Compound	Space group	Functional	Cell volume per atom [Å3/atom]
Ca2AsBr	R-3m	r2SCAN+rVV10	27.8
Ba₂Hf₇O₁₆	R3̄	DFT (r2SCAN)	12.9